DFT results

Calculations on gaseous NiBr(NH2) (name: amidobromonickel) with ωB97X-D3(BJ) yield a stockholder (Hirshfeld) charge on Ni of 0.39 e, a stockholder (Hirshfeld) charge on Br of -0.30 e, a total Hirshfeld charge of the coordinated NH2 group of -0.09 e, a Hirshfeld spin on Ni of 1.61, a Hirshfeld spin on Br of 0.06 and a Hirshfeld-integrated spin density on the amide (NH2) ligand of 0.33. With HSE, we obtain for Cd at the Si position in α-quartz silicon dioxide (M_tot = 0 μ_B at q = 0, M_tot = 1 μ_B at q = -1) (remark: it has rearranged away from the named sites; a lower electronic state was found; the carrier changes its orbital on the way; one vibration describes it poorly; such barriers missed their lab check, and real ones can be far lower) a nonradiative electron capture barrier in the Marcus approximation, charge state 0 before capture of 0.10 eV, a hole capture barrier Eb (classical, CCD, initial charge state q = -1) of 0.02 eV and a hole capture barrier from Marcus theory (initial charge state -1) of 0.05 eV. With GGA-PBEsol, we obtain for the close-packed step with a triangular microfacet (type B) between (111) terraces of nickel disilicide (NiSi2) (fluorite structure, unreconstructed, terrace ending in a whole Si-Ni-Si layer, one layer high, from the vicinal (553) surface with terraces 14.3 Å wide, second lowest-energy edge termination in PBEsol at midway chemical potentials, whose least coordinated atom is Ni with 4 neighbours, with 1 fewer Si atom per period than the crystal and its terraces would have, for the Si atom with 7 neighbours within 2.80 Å) an outward displacement from the bulk position normal to the vicinal surface of 0.07 Å and a mean signed deviation of bond lengths from their bulk values of -0.4 %. With ωB97M-V//ωB97X-D3(BJ), we obtain for gaseous SiFClI (name: chlorofluoroiodosilyl radical) an energy change on structural relaxation of the cation after vertical ionization of -1.17 eV and an anion energy change on optimisation from the neutral molecule's geometry of -1.00 eV. Calculations on atomic sulfur adsorbed on the (111) surface of platinum (Pt) [Fm-3m] (S at the A-type step, bound to 2 step-edge Pt, unreconstructed vicinal (557) surface, terrace width 13.6 Å, one S per 8.3 Å of step length) with GGA-PBEsol (remark: not checked against measurements; on a coarse k-mesh; may be a saddle) yield a relative energy (lowest-energy step site set to zero) of 0.41 eV. Calculations on intact adsorbed tricarbonyl(2,3-dimethylbutadiene)ruthenium on adsorbate-free Ru(0001) (adsorbed at an areal density of 0.99/nm²) with r2SCAN on r2SCAN+rVV10 geometries (remark: at best metastable, as a reacted form is lower) yield a post-adsorption work function φ of 4.10 eV. Calculations on the reaction MoCl5 → MoCl4* + Cl* at a full inhibitor layer of 3-hexyne (bound by hexyne + H* → C6H11*; 2.5 per nm²) on a-HfO2 with a surface OH coverage of 6.7 per nm² (in-plane cell area 1.19 nm², pressure of the gas 10 Pa) with transition-state theory on rev-vdW-DF2//r2SCAN+rVV10 (remark: not checked against measurements; an unconfirmed saddle; in the adsorbed product the ligand only bridges to the surface; includes a rearrangement of the surface; one patch of a glass that a learned potential made; the adsorbed precursor is ionized, so this holds only at about one per cell; the product can fall back, so it assumes a further step that takes 1 s; with estimated vibrations) yield a log₁₀ of the net reaction rate per surface site (s⁻¹) at 250 °C, side reactions ignored of -5.5, a log₁₀ of the net reaction rate per surface site (s⁻¹) at 400 °C, side reactions ignored of -5.7 and a log₁₀ of the net reaction rate per surface site (s⁻¹) at 550 °C, side reactions ignored of -7.1. Calculations on wurtzite Ga0.75Sc0.25N containing 16.7 at.% lutetium relative to total cations (zero external stress, random alloy modelled by one Ga28Sc12Lu8N48 SQS) with r2SCAN+rVV10 yield a Bader charge of Ga (average) of 1.63 e, a Bader charge of Lu (average) of 1.94 e, a Bader charge of Sc (average) of 1.89 e and a Bader charge of N (average) of -1.75 e. Calculations on a surface Ti atom (bonded to 5 O, and to O of the adsorbate; 0.7 Å below the adsorbate-free surface's top heavy atom) beside intact adsorbed HCOOH on bare anatase-phase TiO2 (101) substrate (adsorbed at an areal density of 0.86/nm²) with r2SCAN+rVV10 yield a shortest Ti–O bond of 1.82 Å, a Ti-O bond length (max) of 2.08 Å and a Ti–O(ads) bond length of 2.12 Å. Calculations on Hf at the Si position complexed with Si on the N site in β-silicon nitride (charge +4, Cs symmetry, local vibrational mode: the highest of 4 found about its light atoms, mainly a stretch of N-Si) with r²SCAN (remark: further local modes may be missing; may lie within the host's longitudinal optical band) yield a harmonic frequency of 1146 1/cm and a harmonic vibrational frequency with silicon-30 substituted for the defect's silicon-28 atom of 1142 1/cm. Calculations on Re replacing Cu at the coherent twin interface with (111) twin plane in copper (Cu) [Fm-3m] with PBEsol on r2SCAN geometries (remark: not checked against measurements) yield an E_seg at the site nearest the fault plane, negative for binding of 0.061 eV and an E_seg at the most stable site near the fault, negative for binding of -0.018 eV. With a mean-field microkinetic model on optB88-vdW//rev-vdW-DF2 (worse than guessing on published processes), we obtain for RhF6/Al(CH3)3 thermal ALD of RhAl (RhF6 dosed first) on Al/Rh-terminated RhAl(110) (doses: 10 Pa for 2 s then 100 Pa for 10 s, with 5 s purges) (remark: this model missed its lab check; saturation is unsure, as dense layers rebuild the surface; no growth of RhAl, with solid C favoured; that may be false, as this functional puts deposition too far uphill; not yet steady; the outcome rests on a by-product's vapour pressure, which is very unsure; a gap in growth may be false, as a full layer can jam in the model) a net number of Al atoms deposited per unit area per cycle at 400 °C of 0.00 atoms/nm² and a net number of Rh atoms deposited per unit area per cycle at 400 °C of 0.00 atoms/nm². With r2SCAN-D4//ωB97X-D3(BJ), we obtain for the gas-phase dissociation Re(O)Me → ReO + CH3 (remark: not checked against measurements; a ground state's spin is unsure; lacks the spin-orbit correction) a BDE(0 K) of 3.22 eV. Calculations on a single Cu adatom on bare NiSi(010), in the setting Pnma, whose b is the shortest axis with r2SCAN+rVV10 (remark: the thin slab distorts; the surface is metastable, as it has a lower form) yield a distance to the closest Si atom at the transition state for the easiest surface hop of 2.19 Å, a transition-state height above the clean surface's topmost atom, for the lowest-barrier hop of 1.14 Å, a Bader charge at the transition state for the most favourable hop of -0.09 e and a Hirshfeld spin moment (absolute value) of the diffusing adatom at the top of the lowest hopping barrier of 0.00 μ_B. With scalar-relativistic r2SCAN, we obtain for the Y–Cd pair (neutral atoms, isolated) (lowest-energy state found, with respect to the isolated atoms) (remark: not checked against measurements) an interaction potential at an internuclear distance of 2.2 Å of 2.220 eV, an interaction potential at an internuclear distance of 2.4 Å of 0.857 eV, an interaction potential at an internuclear distance of 2.6 Å of 0.209 eV, an interaction potential at an internuclear distance of 2.8 Å of -0.090 eV and an interaction potential at an internuclear distance of 3 Å of -0.265 eV. Calculations on WF6 adsorbed on Si0.5Ge0.5(100), with OH on each dimer's Si and H on its Ge, on alternate sides of the row (coverage 0.82 per nm², intact) with rev-vdW-DF2//r2SCAN+rVV10 (remark: not checked against measurements; one random arrangement of the alloy) yield a ΔE_ads (negative means binding) of -0.39 eV. With r2SCAN+rVV10, we obtain for halite-structured Al0.75Sc0.25N with a cation-site Be occupancy of 12.5% and compensating nitrogen vacancies making up 4.17% of the N sublattice (zero external stress, random alloy modelled by one Al30Sc12Be6N46 SQS) an average effective coordination number of Al of 5.5, a mean Al bond length of 2.034 Å, an average effective coordination number of Sc of 5.7, a mean Sc bond length of 2.157 Å, an average effective coordination number of Be of 3.0 and a mean Be bond length of 1.716 Å. Calculations on an O vacancy with 2 neighboring O replaced by 2 N, near the a-HfO2/a-In2O3 interface (2.4 Å into the a-In2O3 from interface 1) with HISS (remark: one site in one model; a lower structure may be missing; not checked against measurements) yield a defect passivation energy versus isolated N2 and O2 molecules, negative if exothermic, EF at mid-gap of amorphous In2O3 of 8.11 eV. Calculations on a missing O atom in C-type yttria (M_tot = 1 μ_B at q = +1, M_tot = 0 μ_B at q = 0) with HSE yield a configuration-coordinate difference ΔQ between the q = +1 and q = 0 equilibrium geometries of 1.74 amu^½ Å and a largest atom displacement on changing charge state, +1/0 of 0.08 Å. With a collision-limit estimate on ωB97M-V//PBE0-D3(BJ), we obtain for the gas-phase reaction BeI2 → BeI + I (remark: not checked against measurements) a maximum possible log10 k∞ at 200 °C, k∞ in s⁻¹ of -26.2, a maximum possible log10 k∞ at 300 °C, k∞ in s⁻¹ of -18.8 and a maximum possible log10 k∞ at 400 °C, k∞ in s⁻¹ of -13.6. With HSE06 on r2SCAN geometries, we obtain for an O atom (bonded to 1 Ga and 2 Zn; to 1 In, 1 Ga and 2 Zn without the defect; 3.01 Å from the defect) at an O vacancy (charge 0; the missing O was bonded to 2 In and 1 Zn; nearest metals In at 1.7 Å, Zn at 1.8 Å, In at 1.9 Å, In at 3.3 Å and Zn at 3.3 Å) in amorphous indium gallium zinc oxide with an atomic ratio of In:Ga:Zn = 3:1:1 (remark: such values missed their lab check; a learned potential made the glass; it may ionize in a larger cell; includes a lasting rearrangement of the glass) a C_Q (e²qQ/h) of ¹⁷O of -3.99 MHz. With ωB97M-V/SMD//B3LYP-D4, we obtain for the intermediate in the aqueous cleavage of the Si-O bond of Si(CH3)(OH)2-OSiH3 (a cluster model of a low-k organosilicate) by water (helped by H2PO4⁻) (3 further explicit waters, etchant at 1 mol/L, associative path; at this point: adduct) a Wiberg bond index (WBI) for the Si-O bond to the departing group of 0.46, a central Si atomic charge (IAO) of 1.77 e and a partial charge on the leaving oxygen from intrinsic atomic orbital analysis of -0.99 e. Calculations on a Ga atom (neighbours O at 1.84, 1.86, 1.96 and 1.99 Å; nearest metal Zn at 2.58 Å; 1.98 Å from the defect) at an O vacancy (charge +1; the missing O was bonded to 1 Ga and 2 Zn; nearest metals Zn at 1.5 Å, Ga at 2.0 Å, Zn at 2.8 Å, Ga at 3.0 Å and Zn at 3.1 Å) in amorphous gallium zinc oxide with an atomic Ga:Zn ratio of 2:1 with LAK on r2SCAN geometries (remark: not checked against measurements; a learned potential made the glass; the isotropic part lacks core polarization; this form is never the stable one in HSE06) yield a ⁶⁹Ga isotropic hyperfine coupling constant of 635 MHz, a ⁶⁹Ga principal HFCC (smallest in magnitude) of 583 MHz, a principal ⁶⁹Ga hyperfine coupling constant of intermediate magnitude of 584 MHz and a gallium-69 principal hyperfine parameter A of largest magnitude of 739 MHz. Calculations on the homogeneous gas reaction in which HfF4 and SiH2Cl2 swap ligands to yield HfClF3 and SiH2ClF with CCSD(T)//ωB97X-D3(BJ) (remark: not checked against measurements) yield a heat of reaction ΔH at 298 K of -26.3 kJ mol⁻¹. Calculations on L12 InMg3 (Fuchs–Sondheimer p = 0, no grain-boundary scattering, averaged over orientations) with r2SCAN + a Boltzmann size-effect model (remark: not checked against measurements; its bulk resistivity comes from a calculation that missed its lab check) yield a ρ_film (5 nm, 295 K) of 14.9 uOhm cm, a ρ_film (10 nm, 295 K) of 10.7 uOhm cm, a ρ_film (20 nm, 295 K) of 8.43 uOhm cm and a ρ_film (50 nm, 295 K) of 6.98 uOhm cm. Calculations on the gas-phase dissociative ionization e⁻ + PCl2(OtBu) → PCl(OtBu)⁺ + Cl + 2 e⁻ with ωB97M-V//ωB97X-D3(BJ) (remark: not checked against measurements) yield a thermodynamic threshold energy at 0 K of 10.51 eV. With r²SCAN, we obtain for Ti at the Ga position in indium gallium zinc oxide (ZnInGaO4) [R3m] (ordered approximant, net defect charge +1 e) a minimum principal value of the onsite force-constant tensor Φii of the titanium atom of 20.3 eV/Å², an intermediate principal on-site spring constant k_mid of titanium of 31.5 eV/Å² and an on-site force constant of Ti along the stiffest direction of 31.5 eV/Å². Calculations on N-substituted o-HfO2 (Pca2₁, polar) with N on 6.25% of anion sites and compensating vacancies on 3.12% of O sites (unclamped Hf32O58N4 supercell, homogeneous polarization inversion via centrosymmetric Pbcm, O shifting across the cation planes) with GGA-PBEsol (remark: the same calculation in r2SCAN+rVV10 missed its lab check; real films switch at far lower fields) yield a forward intrinsic coercive field (maximum-slope estimate from the switching path) of 22.8 MV/cm and an Ec (intrinsic, max. path slope, backward) of 20.1 MV/cm. Calculations on an O atom (neighbours Ga at 1.87 Å (which has 4 O), In at 2.07 Å (5 O), In at 2.09 Å (3 O); 3.29 Å from the defect) at an O vacancy (charge +1; the missing O was bonded to 3 In; nearest metals In at 1.7 Å, In at 2.2 Å, In at 2.3 Å, In at 3.2 Å and In at 3.6 Å) in amorphous In-Ga-Zn oxide (In:Ga:Zn = 10:1:1) with r²SCAN (remark: a learned potential made the glass; this form is never the stable one in HSE06) yield a s-orbital spin population in the atom's PAW sphere of 0.004 electrons and a p-projected spin density integrated over the atomic PAW sphere of 0.048 electrons. Calculations on the reaction H2* → 2 H* on Rh(111) precovered with 2.0 CH2CHCH2 per nm² (1.01 nm² cell) with optB88-vdW//rev-vdW-DF2 (remark: the same calculation in rev-vdW-DF2 missed its lab check on clean surfaces' barriers; it may split as it lands) yield an activation energy (Ea) relative to the adsorbed reactant state of 0.01 eV. Calculations on the intermediate in the aqueous cleavage of the Si-O bond of Si(CH2NH2)(OH)2-OSiH3 (a cluster model of a low-k film or a silane's monolayer) by water (3 further explicit waters, in pure water, associative path; at this point: adduct) with B3LYP-D4/C-PCM yield a Si–O distance to the leaving group of 1.771 Å. Calculations on one NH3 molecule in hydrogenated amorphous silicon, with 10% H (modelled as H12Si108) (at one cell's lowest site, centred 1.62 Å from the nearest atom of the undisturbed glass, closest contact N to Si 1.90 Å) with rev-vdW-DF2 on r2SCAN+rVV10 geometries (remark: not checked against measurements; a learned potential made the glass; bonds of the glass change) yield a gas insertion energy E_ins (w.r.t. the free gas, negative for binding) of -0.92 eV.